Within RPBE, FeIr3Sn4 (#146) (+2.4% biaxial strain in the (0001) plane) (remark: not the ground state) is found to have a N(EF) of 0.576 states/eV per atom, a spin polarization around the Fermi energy of -52.20 % and a maximum local spin moment of 1.985 Bohr magnetons. Within rev-vdW-DF2, CdGeSe2 (#140) (on the lattice of CdGeS2) is found to have a N(EF) of 0.357 states/eV per atom.